First-principles data

HSE gives CaMgZr2N4 (R-3m) a computed minimum direct band gap of 2.58 eV. HSE predicts that orthorhombic MgO4Sc2 (Pbam) has a computed minimum direct band gap of 4.12 eV. HSE predicts that monoclinic HNO5Si3 (Cm) has a computed minimum direct band gap of 6.60 eV. r2SCAN+rVV10 predicts that orthorhombic O6Sc2SnTi (Ibca) has a computed minimum direct band gap of 0.28 eV. HSE predicts that monoclinic AsNSr2Zn (P21/m) has a computed minimum direct band gap of 1.54 eV. optB86b-vdW gives rhombohedral bismuth telluride a computed minimum direct band gap of 0.31 eV. Experiment gives it a smallest direct gap of 0.18 eV. r2SCAN+U predicts that Ni2Rh2O5 (P1) has a computed minimum direct band gap of 1.01 eV. HSE predicts that perovskite sodium nickel fluoride has a computed minimum direct band gap of 6.28 eV. HSE predicts that trigonal N3Sc2Y (P-3m1) has a computed minimum direct band gap of 1.76 eV, a theoretical density of 4.94 g/cm3 and a ΔE vs. competing phases of 54 meV/atom. r²SCAN gives monoclinic Mo2O5Si (P21/c) a computed minimum direct band gap of 1.31 eV. r²SCAN gives BaZn2S3 (Pbcn) a computed minimum direct band gap of 2.88 eV. HSE gives Ca2MnNbO6 (P1) a computed minimum direct band gap of 0.63 eV.